Calculated properties

Within r2SCAN, GeSiW2 [No. 187] is found to have a Debye temperature Θ_D from the average sound velocity of 406.4 K.

MoN2W [No. 156] was studied in PBEsol, where its Debye temperature Θ_D from the average sound velocity equals 393.8 K.

Within PBEsol, B2 AuMg is found to have a Debye temperature Θ_D from the average sound velocity of 224.4 K.

C2MoTa [No. 164] was studied in PBEsol, where its Debye temperature Θ_D from the average sound velocity equals 627.1 K.

γ''-NbNi3 [I4/mmm] was studied in PBEsol, where its Debye temperature Θ_D from the average sound velocity equals 475.4 K.

AsGa4P3 [No. 115] was studied in PBEsol, where its Debye temperature Θ_D from the average sound velocity equals 404.0 K.

Within PBEsol, LiYTe2 [R-3m] is found to have a Debye temperature Θ_D from the average sound velocity of 223.9 K.

Within PBEsol, CuRuTi2 [No. 123] is found to have a Debye temperature Θ_D from the average sound velocity of 410.8 K.

C2TaV [No. 164] was studied in r2SCAN, where its Debye temperature Θ_D from the average sound velocity equals 646.0 K.

TaIr2Al [P4/mmm] was studied in PBEsol, where its Debye temperature Θ_D from the average sound velocity equals 395.6 K.

Within r2SCAN, Ge2TaZr [No. 166] is found to have a Debye temperature Θ_D from the average sound velocity of 337.5 K.

NbAl2Ir [P4/mmm] was studied in r2SCAN, where its Debye temperature Θ_D from the average sound velocity equals 391.0 K.